{"formula": "Ti5Se4", "sg": "I4/m, tetragonal", "case": "(101)-oriented surface, 6.5 Å film", "xc": "r²SCAN", "average DOS within approximately ±0.2 eV of the Fermi level [states/eV per atom]": 0.950}
{"formula": "Al2VTi3N2", "sg": "P3m1, trigonal", "xc": "r2SCAN+D3(BJ)", "average DOS within approximately ±0.2 eV of the Fermi level [states/eV per atom]": 0.512}
{"formula": "AlGa2Ca4", "sg": "R-3m, rhombohedral", "case": "(10-11)-oriented surface, 4.4 Å film", "xc": "r²SCAN", "average DOS within approximately ±0.2 eV of the Fermi level [states/eV per atom]": 0.993}
{"formula": "AlGa3N2As2", "sg": "Cm, monoclinic", "xc": "r²SCAN", "average DOS within approximately ±0.2 eV of the Fermi level [states/eV per atom]": 0.105}